According to DFT (PBEsol), a neutral missing Ca atom in rhombohedral BiCaBaBr in R-3m, rhombohedral (32-atom cell) has a total magnetization of the cell of 2 μ_B and a maximum spin magnetic moment on a single atom of 0.255 μ_B.

According to DFT (r2SCAN), Ca on the Na site in tugtupite (AlBeNa4Si4O12Cl) (1 in 8) has a length of lattice vector a of 8.658 Å, a cell parameter along the c axis of 8.916 Å, an average bond length at the dopant site (5 nearest neighbors) of 2.437 Å and a ΔV_atom/V_atom of 1.361 %.

According to DFT (r2SCAN), Bi on the Sc site (next to 3 Sb, 2 Sc and 3 Te) in hexagonal Sc10Sb3Te3 in P-62m, hexagonal (1 in 20) has a length of lattice vector a of 8.601 Å, a cell parameter along the c axis of 5.858 Å, an average bond length at the dopant site (8 nearest neighbors) of 3.166 Å and a ΔV_atom/V_atom of 2.968 %.

At the hybrid DFT (HSE06) level, a neutral missing P atom (site 2 of 4) in monoclinic Ga6InP4As3 in Cm, monoclinic (42-atom cell) (remark: doubtful) shows a computed largest energy gap near the Fermi level of 0.339 eV, a total magnetization of the cell of 0.500 μ_B and a maximum spin magnetic moment on a single atom of 0.058 μ_B.

At the WC level, Au on the Mg site in tetragonal SnTi2Mg in P4/mmm, tetragonal (1 in 8) (remark: doubtful: it includes the strain energy of another functional's geometry) shows an energy of substitution of -0.74 eV.

According to DFT (r2SCAN), monoclinic Sn2Ag2Si3GeTe8 in C2/m, monoclinic has a near-Fermi-level density of states (DOS, window half-width ≈ 0.4 eV) of 0.319 states/eV per atom and an excess enthalpy over a mechanical mixture of P2/m AgSnGe2Te4 and P2/m AgSnSi2Te4 of 1.618 meV atom⁻¹.

According to DFT (PBEsol), brannerite-type ZnV2O6 in C2/m has an enthalpy of formation of -2.11 eV/atom.

According to DFT (r2SCAN), H on the O site (site 1 of 2) in paramontroseite vanadium(IV) oxide (1 in 16) has a near-Fermi-level density of states (DOS, window half-width ≈ 0.4 eV) of 0.411 states/eV per atom, a spin polarisation in the vicinity of the Fermi level of 99.95 %, a total magnetization of the cell of 9 μ_B and a maximum spin magnetic moment on a single atom of 1.064 μ_B.

At the hybrid DFT (HSE06) level, perovskite GaYO3 (100) in Pnma, orthorhombic (8.3 Å film) shows a computed minimum direct energy gap of 4.220 eV.

According to hybrid DFT (HSE06), monoclinic Nb2Ti2CN3 in C2/m, monoclinic (remark: doubtful: it includes the strain energy of another functional's geometry) has an enthalpy of formation of -1.32 eV/atom.

According to DFT (LDA), a neutral missing Ag atom (site 1 of 3) in triclinic Ag3RbBr6 in P1, triclinic (30-atom cell) has a computed largest energy gap near the Fermi level of 1.937 eV and a computed energy of the lowest unoccupied state relative to the highest occupied state of 0.000 eV.

According to optPBE-vdW, a neutral Sn vacancy (9-fold site) in Ti5Sn4 in P63/mcm (36-atom cell, Ti-rich) (remark: doubtful: it includes the strain energy of another functional's geometry) has a formation energy E_f of 2.54 eV.

At the BLYP level, tetragonal HfZnLi2S4 in P-42m, tetragonal shows an enthalpy of formation of -1.39 eV/atom.

At the MACE-MPA-0 (machine-learned potential) level, trigonal In2AuNiPd (11-20) in P3m1, trigonal (8.7 Å film) shows a surface energy of 0.85 J/m2.

At the DFT (PBEsol) level, tetragonal Ni2PdFeMn2 (110) in P4mm, tetragonal (7.7 Å film) shows a computed electronic band gap of 0.00 eV.

According to hybrid DFT (HSE06), Cd on the Pd site (site 1 of 2) in orthorhombic Au3Pd4Y in Pmma, orthorhombic (1 in 16) (remark: doubtful: it includes the strain energy of another functional's geometry) has an energy of substitution of 0.28 eV.